[r2SCAN ΔSCF on r2SCAN+rVV10 geometries] bare Cu(111) surface, surface Cu atom (bonded to 9 Cu, and to O of the adsorbate; 0.1 Å above the adsorbate-free surface's top heavy atom; one of 3 alike) beside the adsorbed product of the step MoO2Cl2 → MoOCl2* + O*, at a coverage of 1.14/nm² (remark: its lab check passed, but had no case like this; not fully relaxed in its magnetic state; the product may have lower forms): Cu 2p3/2 core-level binding energy relative to E_F (calibrated against one experimental peak) = 932.38 eV, XPS chemical shift of Cu 2p3/2 from the substrate component = -0.42 eV, Cu 2p3/2 CLS in the initial-state approximation, relative to the substrate peak = -0.19 eV, final-state (screening) contribution to the Cu 2p3/2 binding energy shift from the substrate line = -0.23 eV